{"compound": "O1 Zn1(100) surface", "space_group": "Cmmm", "method": "DFT-r2SCAN", "surface formation energy [J/m²]": 0.60}
{"compound": "Cu1 Hf1(010) surface", "space_group": "Cmcm", "method": "DFT-r2SCAN", "surface formation energy [J/m²]": 1.81}
{"compound": "Nb8Si11As5", "space_group": "P4mm", "system": "(001) surface", "method": "DFT-r2SCAN", "surface formation energy [J/m²]": 0.86}
{"compound": "Cs12Ag6Bi5ICl36", "space_group": "C2/m", "system": "(10-1) surface", "method": "DFT-r2SCAN", "surface formation energy [J/m²]": 0.15}
{"compound": "Al1 Ge1 Ir1(331) surface", "space_group": "F-43m", "method": "DFT-r2SCAN", "surface formation energy [J/m²]": 1.27}
{"compound": "tetragonal perovskite PbVO3(110) surface", "method": "DFT-r2SCAN", "remark": "perhaps lowered by a distortion", "surface formation energy [J/m²]": 0.95}
{"compound": "In1 N1 Zr3(011) surface", "space_group": "Cmcm", "method": "r2SCAN+rVV10", "surface formation energy [J/m²]": 1.95}
{"compound": "Cu1 Nb1 O3(110) surface", "space_group": "C2/m", "method": "r2SCAN+U", "surface formation energy [J/m²]": 0.63}
{"compound": "Ru3 Ti1(221) surface", "space_group": "Pm-3m", "method": "DFT-r2SCAN", "surface formation energy [J/m²]": 2.47}
{"compound": "Fe1 La2 O4(101) surface", "space_group": "I4/mmm", "method": "DFT-r2SCAN", "surface formation energy [J/m²]": 1.00}
{"compound": "Zr2Pb", "space_group": "P63/mmc", "system": "(21-30) surface", "method": "DFT-r2SCAN", "surface formation energy [J/m²]": 1.31}
{"compound": "Pd2 Ta1(001) surface", "space_group": "Cmcm", "method": "DFT-r2SCAN", "surface formation energy [J/m²]": 1.95}
{"compound": "Ga2 N4 Nb5(10-11) surface", "space_group": "P-6m2", "method": "DFT-r2SCAN", "surface formation energy [J/m²]": 2.08}
{"compound": "LiLu2AgO4", "space_group": "P2/m", "system": "(001) surface", "method": "r2SCAN+rVV10", "surface formation energy [J/m²]": 0.70}
{"compound": "Ge1 O8 Ti3(100) surface", "space_group": "P4_122", "system": "same orientation, cut at a different position", "method": "DFT-r2SCAN", "surface formation energy [J/m²]": 0.84}
{"compound": "LiAg4F5", "space_group": "I4", "system": "(130) surface", "method": "DFT-r2SCAN", "surface formation energy [J/m²]": 0.43}
{"compound": "Ga1 N3 Y4(0001) surface", "space_group": "P6_3/mmc", "method": "DFT-r2SCAN", "surface formation energy [J/m²]": 1.64}
{"compound": "ordered BeSn0.5Si0.5As2(100) surface", "space_group": "Pc", "method": "DFT-r2SCAN", "surface formation energy [J/m²]": 0.79}
{"compound": "half-Heusler NbIrSn(111) surface", "method": "DFT-r2SCAN", "remark": "may be polar", "surface formation energy [J/m²]": 1.99}
{"compound": "Ac1 Nb1 O4(001) surface", "space_group": "Pnma", "method": "r2SCAN+rVV10", "surface formation energy [J/m²]": 0.73}
{"compound": "Ag1 C1 Fe1 O6 Se1(0001) surface", "space_group": "R3", "method": "r2SCAN+U", "remark": "may be polar", "surface formation energy [J/m²]": 0.39}
{"compound": "H2 Ni1 Si1 Tb1(0001) surface", "space_group": "P6_3/mmc", "system": "without spin polarization", "method": "DFT-r2SCAN", "surface formation energy [J/m²]": 1.74}
{"compound": "wurtzite BeO(21-30) surface", "space_group": "P6_3mc", "method": "r2SCAN+U", "surface formation energy [J/m²]": 1.63}
{"compound": "MnInReO7", "space_group": "P-3", "system": "(0001) surface", "method": "r2SCAN+U+rVV10", "surface formation energy [J/m²]": 0.19}
{"compound": "Bi1 S2 Sb1 Se2(130) surface", "space_group": "Cmc2_1", "method": "r2SCAN+rVV10", "surface formation energy [J/m²]": 0.43}
{"compound": "Nb1 S1 Se1(100) surface", "space_group": "Pnma", "method": "r2SCAN+rVV10", "surface formation energy [J/m²]": 0.18}
{"compound": "ordered Mg0.5Zn0.5As2(313) surface", "space_group": "F222", "method": "DFT-r2SCAN", "remark": "may be polar", "surface formation energy [J/m²]": 0.63}
{"compound": "Al5 P3 Te3(30-1) surface", "space_group": "Cc", "method": "DFT-r2SCAN", "remark": "may be polar", "surface formation energy [J/m²]": 0.70}
{"compound": "Hf2 Si3 V2(101) surface", "space_group": "P2_1/c", "method": "DFT-r2SCAN", "surface formation energy [J/m²]": 2.37}
{"compound": "Al1 Co1 O6 Sr2(210) surface", "space_group": "Fm-3m", "method": "DFT-r2SCAN", "surface formation energy [J/m²]": 0.96}
{"compound": "Cu2 Hg1 S3 Si1 Te1(001) surface", "space_group": "Cm", "method": "DFT-r2SCAN", "remark": "perhaps lowered by a distortion", "surface formation energy [J/m²]": 0.58}
{"compound": "Rb2ThO3", "space_group": "Immm", "system": "(001) surface", "method": "r2SCAN+rVV10", "surface formation energy [J/m²]": 0.28}